First-principles data

gaseous Te(NMe2)2 (name: bis(dimethylamido)tellurium) was studied in r2SCAN-D4//ωB97X-D3(BJ) (remark: not checked against measurements; an electronic state is unsure), where its vertical ionization energy equals 7.45 eV.

gaseous InH(NMe3) (name: hydrido(trimethylamine)indium) was studied in CCSD(T)//ωB97X-D3(BJ) (remark: not checked against measurements), where its vertical ionization energy equals 6.97 eV and its AIE equals 6.73 eV.

Within ωB97M-V//ωB97X-D3(BJ), gaseous AsMe3 (name: trimethylarsine) is found to have a vertical ionization energy of 8.60 eV and an AIE of 7.96 eV.

Within ωB97M-V//ωB97X-D3(BJ), gaseous W(CO)5(NH3) (name: amminepentacarbonyltungsten) (remark: not checked against measurements; far from the other functionals) is found to have a vertical ionization energy of 7.35 eV and an AIE of 7.15 eV.

gaseous pyrrole was studied in ωB97M-V//ωB97X-D3(BJ), where its vertical ionization energy equals 8.29 eV and its AIE equals 8.08 eV.

gaseous PdI (name: palladium monoiodide) was studied in CCSD(T)//ωB97X-D3(BJ) (remark: not checked against measurements; includes a large, rough spin-orbit shift), where its vertical ionization energy equals 8.68 eV and its adiabatic electron affinity (AEA) equals 2.32 eV.

Within PBE0-D3(BJ)//ωB97X-D3(BJ), gaseous WO2Br2 (name: dibromodioxotungsten) (remark: not checked against measurements) is found to have a vertical ionization energy of 11.14 eV, an AIE of 11.07 eV, an EA (vertical) of 1.73 eV, an adiabatic electron affinity (AEA) of 2.25 eV and an anion VDE of 2.85 eV.

Within r2SCAN-D4//ωB97X-D3(BJ), gaseous ZnMe2(NH3) (name: amminedimethylzinc) (remark: not checked against measurements) is found to have a vertical ionization energy of 8.30 eV and an AIE of 7.47 eV.

gaseous SiF2(OH) (name: difluoro(hydroxo)silicon) was studied in B2GP-PLYP-D3(BJ)//ωB97X-D3(BJ) (remark: not checked against measurements), where its vertical ionization energy equals 9.75 eV, its AIE equals 8.21 eV, its EA (vertical) equals 1.17 eV, its adiabatic electron affinity (AEA) equals 1.94 eV and its anion VDE equals 2.87 eV.

Within CCSD(T)//ωB97X-D3(BJ), gaseous Re(O)Me (name: methyloxorhenium) is found to have a vertical ionization energy of 8.37 eV.

gaseous NiF3 (name: nickel trifluoride) was studied in B2GP-PLYP-D3(BJ)//ωB97X-D3(BJ) (remark: not checked against measurements; the double hybrid and the other functionals disagree; an electronic state is unsure; not a one-electron transition, so may not be a spectrum's first strong band), where its vertical ionization energy equals 14.34 eV.

Within PBE0-D3(BJ)//ωB97X-D3(BJ), gaseous C2F6 (name: hexafluoroethane) is found to have a vertical ionization energy of 13.86 eV and an AIE of 12.14 eV.

gaseous Mg(NHMe)2 (name: bis(methylamido)magnesium) was studied in ωB97M-V//ωB97X-D3(BJ) (remark: not checked against measurements), where its vertical ionization energy equals 7.98 eV, its AIE equals 7.69 eV, its adiabatic electron affinity (AEA) equals 0.16 eV and its anion VDE equals 0.68 eV.

Within r2SCAN-D4//ωB97X-D3(BJ), gaseous GaBr3(thf) (name: tribromo(tetrahydrofuran)gallium) (remark: not checked against measurements) is found to have a vertical ionization energy of 9.28 eV, an AIE of 9.07 eV, an adiabatic electron affinity (anion is a weakly bound complex of fragments) of 1.27 eV and a VDE of the anionic complex of weakly interacting fragments of 3.39 eV.

Within CCSD(T)//ωB97X-D3(BJ), gaseous AgF2 (name: silver difluoride) is found to have a vertical ionization energy of 12.79 eV.

Within ωB97M-V//ωB97X-D3(BJ), gaseous Ge(SH)2 (name: bis(sulfanyl)germanium) (remark: not checked against measurements) is found to have a vertical ionization energy of 9.28 eV, an AIE of 8.96 eV, an EA (vertical) of 0.55 eV, an adiabatic electron affinity (AEA) of 0.90 eV and an anion VDE of 1.40 eV.